formula & case & functional & remark & result \\
\hline
melt-quenched amorphous InGaZnO$_4$ (quench rate 270 K/ps) & In atom (with a share of the trapped electrons; neighbours O at 2.11, 2.20 and 2.20 Å; nearest metal Zn at 2.87 Å; 3.75 Å from the defect) at an O vacancy holding one H (charge -1; as H on metal; the missing O was bonded to 1 In and 2 Ga; nearest metals Ga at 1.7 Å, Ga at 1.8 Å, In at 2.5 Å, Ga at 3.4 Å and Zn at 3.4 Å) & LAK ΔSCF on r2SCAN geometries & not checked against measurements; a learned potential made the glass; metals trap two of the electrons, and in HSE06 such forms are almost never as stable as charge +1; includes a lasting rearrangement of the glass; without the cell's charged background, about 0.2 eV higher per unit of positive charge & core-level In 3d binding-energy shift (relative to its element's mean in the defect-free film) -0.07 eV \\
amorphous phase of In-Ga-Zn-O with 4:2:3 cation stoichiometry & In atom (with a share of the trapped electrons; neighbours O at 2.13, 2.13, 2.22 and 2.31 Å; nearest metal Ga at 2.57 Å; 3.84 Å from the defect) at interstitial H (charge -1; as a hydroxyl; nearest metals Zn at 2.4 Å, Zn at 2.6 Å, Ga at 2.7 Å, In at 2.8 Å and In at 2.8 Å) & LAK ΔSCF on r2SCAN geometries & not checked against measurements; a learned potential made the glass; metals trap two of the electrons, and in HSE06 such forms are almost never as stable as charge +1; without the cell's charged background, about 0.2 eV higher per unit of positive charge & core-level In 3d binding-energy shift (relative to its element's mean in the defect-free film) -0.38 eV \\
a-In$_2$O$_3$ & In atom (with a share of the trapped electrons; neighbours O at 2.07, 2.13 and 2.32 Å; nearest metal In at 2.99 Å; 2.37 Å from the defect) at an O vacancy holding one H (charge -1; as H on metal; the missing O was bonded to 3 In; nearest metals In at 2.1 Å, In at 2.4 Å, In at 2.5 Å, In at 3.2 Å and In at 3.6 Å) & HSE06 ΔSCF on r2SCAN geometries & not checked against measurements; a learned potential made the glass; it may ionize in a larger cell; metals trap two of the electrons, and in HSE06 such forms are almost never as stable as charge +1; includes a lasting rearrangement of the glass; without the cell's charged background, about 0.2 eV higher per unit of positive charge & core-level In 3d binding-energy shift (relative to its element's mean in the defect-free film) -0.68 eV \\
amorphous phase of In-Ga-Zn-O with 4:1:1 cation stoichiometry & In atom (with a share of the trapped electrons; neighbours O at 2.02, 2.14 and 2.19 Å; nearest metal Ga at 2.77 Å; 2.6 Å from the defect) at interstitial H (charge -1; as a hydroxyl; nearest metals In at 2.6 Å, In at 2.6 Å, Zn at 2.7 Å, In at 2.8 Å and In at 2.8 Å) & r2SCAN ΔSCF & not checked against measurements; a learned potential made the glass; metals trap two of the electrons, and in HSE06 such forms are almost never as stable as charge +1; without the cell's charged background, about 0.2 eV higher per unit of positive charge & core-level In 3d binding-energy shift (relative to its element's mean in the defect-free film) -0.34 eV \\
amorphous phase of In-Ga-Zn-O with 2:1:1 cation stoichiometry & In atom (neighbours O at 2.12, 2.14, 2.15, 2.19 and 2.35 Å; H at 1.75 Å; nearest metal Ga at 2.97 Å; 1.75 Å from the defect) at interstitial H (charge -1; as H on metal; nearest metals In at 1.8 Å, In at 1.9 Å, Ga at 2.8 Å, In at 3.4 Å and Ga at 3.5 Å) & r2SCAN ΔSCF & not checked against measurements; a learned potential made the glass; usually not the lowest form at this charge; without the cell's charged background, about 0.2 eV higher per unit of positive charge & core-level In 3d binding-energy shift (relative to its element's mean in the defect-free film) -0.24 eV \\
amorphous phase of In-Ga-Zn-O with 2:1:2 cation stoichiometry & In atom (with a share of the trapped electrons; neighbours O at 2.19, 2.29, 2.36 and 2.45 Å; nearest metal Zn at 2.55 Å; 2.69 Å from the defect) at interstitial H (charge -1; as a hydroxyl; nearest metals Zn at 2.5 Å, In at 2.7 Å, Ga at 2.7 Å, Ga at 2.9 Å and Ga at 3.0 Å) & LAK ΔSCF on r2SCAN geometries & not checked against measurements; a learned potential made the glass; it may ionize in a larger cell; metals trap two of the electrons, and in HSE06 such forms are almost never as stable as charge +1; includes a lasting rearrangement of the glass; without the cell's charged background, about 0.2 eV higher per unit of positive charge & core-level In 3d binding-energy shift (relative to its element's mean in the defect-free film) -0.52 eV \\
indium gallium oxide (amorphous, 3 In per 1 Ga) & In atom (with a share of the trapped electrons; neighbours O at 2.19, 2.20, 2.25, 2.27 and 2.29 Å; nearest metal In at 3.04 Å; 1.97 Å from the defect) at an O vacancy (charge 0; the missing O was bonded to 3 In; nearest metals In at 1.7 Å, In at 2.0 Å, In at 2.1 Å, In at 3.7 Å and In at 3.7 Å) & LAK ΔSCF on r2SCAN geometries & not checked against measurements; a learned potential made the glass; the structure isn't a minimum in HSE06; it may ionize in a larger cell & core-level In 3d binding-energy shift (relative to its element's mean in the defect-free film) -0.34 eV \\
amorphous phase of In-Ga-Zn-O with 10:1:1 cation stoichiometry & In atom (neighbours O at 2.08, 2.11, 2.11, 2.24, 2.29 and 2.52 Å; nearest metal Ga at 3.18 Å; 2.52 Å from the defect) at interstitial H (charge +1; as a hydroxyl; nearest metals In at 2.5 Å, In at 2.6 Å, In at 2.7 Å, In at 2.9 Å and In at 3.1 Å) & HSE06 ΔSCF on r2SCAN geometries & not checked against measurements; a learned potential made the glass; includes a lasting rearrangement of the glass; without the cell's charged background, about 0.2 eV higher per unit of positive charge & core-level In 3d binding-energy shift (relative to its element's mean in the defect-free film) 0.29 eV \\
non-crystalline Al$_2$O$_3$ layer over a non-crystalline In$_3$GaZn$_2$O$_8$ underlayer & In atom (bonded to 4 O at 2.14 to 2.29 Å and 1 Zn at 2.60 Å; 2.2 Å from the defect's centre; 4.6 Å into the amorphous In3GaZn2O8 from the interface) at an O vacancy (charge 0; 2.8 Å into the amorphous In3GaZn2O8 from the interface) in a stack & HSE06 ΔSCF & atoms' shifts narrowly missed their lab check; one small model of the interface; includes a wider rearrangement of the stack & core-level In 3d binding-energy shift (relative to the mean line inside the amorphous In3GaZn2O8 without the defect) -0.80 eV \\
indium gallium oxide (amorphous, 2 In per 1 Ga) & metal atom (of those within 4 Å) whose 1s level changes most at interstitial H (charge +1) & HSE06 ΔSCF on r2SCAN geometries & not checked against measurements; a learned potential made the glass; without the cell's charged background, about 0.2 eV higher per unit of positive charge; some sites include a lasting rearrangement of the glass & core-level In 3d binding-energy shift (relative to its element's mean in the defect-free film, mean over 6 sites where that is In) 0.26 eV; core-level In 3d binding-energy shift (relative to its element's mean in the defect-free film, lowest of 6 sites where that is In) -0.22 eV; core-level In 3d binding-energy shift (relative to its element's mean in the defect-free film, highest of 6 sites where that is In) 0.49 eV \\
indium zinc oxide (amorphous, 1 In per 5 Zn) & metal with a share of the trapped electrons at interstitial H (charge -1; with two electrons trapped on metals) & r2SCAN ΔSCF & not checked against measurements; a learned potential made the glass; without the cell's charged background, about 0.2 eV higher per unit of positive charge; most sites may ionize in a larger cell; some sites include a lasting rearrangement of the glass; most sites are probably less stable than at charge +1 & core-level In 3d binding-energy shift (relative to its element's mean in the defect-free film, mean over 5 sites where that is In) -0.53 eV; core-level In 3d binding-energy shift (relative to its element's mean in the defect-free film, lowest of 5 sites where that is In) -0.80 eV; core-level In 3d binding-energy shift (relative to its element's mean in the defect-free film, highest of 5 sites where that is In) -0.24 eV; core-level Zn 2p binding-energy shift (relative to its element's mean in the defect-free film, mean over 10 sites where that is Zn) -0.07 eV; core-level Zn 2p binding-energy shift (relative to its element's mean in the defect-free film, lowest of 10 sites where that is Zn) -0.41 eV; core-level Zn 2p binding-energy shift (relative to its element's mean in the defect-free film, highest of 10 sites where that is Zn) 0.52 eV \\
amorphous phase of In-Ga-Zn-O with 3:1:2 cation stoichiometry & In atom (with a share of the trapped electrons; neighbours O at 2.15, 2.27, 2.29 and 2.35 Å; nearest metal Zn at 2.70 Å; 1.93 Å from the defect) at an O vacancy (charge 0; the missing O was bonded to 3 In and 1 Zn; nearest metals Zn at 1.6 Å, In at 1.9 Å, In at 2.5 Å, In at 2.9 Å and In at 3.1 Å) & HSE06 ΔSCF on r2SCAN geometries & not checked against measurements; a learned potential made the glass; it may ionize in a larger cell & core-level In 3d binding-energy shift (relative to its element's mean in the defect-free film) -0.67 eV \\